Calculations on InRh$_{12}$Sb$_{10}$Se$_{13}$ (P1) with r2SCAN+rVV10 yield a mass per unit volume of 8.41 g cm⁻³, a decomposition energy ΔE$_{d}$ (compound minus competing phases) of 26 meV per atom, an atomization energy per atom of 4.38 eV atom⁻¹ and a density of states at the Fermi energy of 0.18 per eV per atom.
With DFT (r2SCAN), we obtain for Zr25Pd3Ge12 (P-31m) a compression modulus of 128 GPa.
With r2SCAN+rVV10, we obtain for BiLa$_{3}$N (P6$_{3}$/mmc) a mean specific surface energy of the Wulff polyhedron of 0.86 J/m2, a Wulff area ratio A$_{hkl}$/A$_{total}$ for the dominant form of 42 %, a flatness of the equilibrium crystal habit of 1, an elongation of the equilibrium crystal shape of 1.32, a sphericity (Wulff construction) of 0.95 and a formation energy of a 5 nm nanoparticle of -1.019 eV atom⁻¹.
Calculations on LuNb$_{3}$O$_{6}$ (P6$_{3}$22) with DD-RSH-CAM with spin-orbit coupling yield an offset of the lowest direct gap above the band gap calculated with DD-RSH-CAM of 0.00 eV.
With r2SCAN+D4, we obtain for Bi$_{3}$Cl$_{3}$MoO$_{6}$ (P2$_{1}$/m) a net magnetization of 0.0 Bohr magnetons per atom.
With DFT (r2SCAN), we obtain for Ce$_{3}$O$_{8}$Zr (Pm$\bar{3}$m) a formation energy of -3.7 eV atom⁻¹.
Calculations on LiCdInI4 (Pnma) with DFT (r2SCAN) yield a modulus of elasticity in shear of 7 GPa and a Young's modulus (Y) of 17 GPa.
Calculations on InMgSi$_{2}$Te$_{6}$ (R3) with r2SCAN+rVV10 yield a formation energy of -0.3 eV atom⁻¹.